Simulation summary

GaIn₄PAs₄ (I4mm), +1.5% biaxial strain in the (001) plane | PBE | volume per atom 23.1 Å³/atom
SbTaO₄ (Pmn2₁) | PBEsol | low-frequency dielectric constant 76.0